Q: What does r²SCAN+rVV10 give for Br4 Ca1 Fr2 [I4/mmm]?
A: The mean Fr Bader volume is 45.3 Å³, the mean Ca Bader volume is 13.2 Å³ and the mean Br Bader volume is 42.8 Å³.

Q: What does r²SCAN+rVV10 give for Ag1 Cs1 S3 Zr1 [P21/m]?
A: The mean Cs Bader volume is 35.7 Å³, the mean Ag Bader volume is 18.5 Å³, the mean Zr Bader volume is 12.6 Å³ and the mean S Bader volume is 28.7 Å³.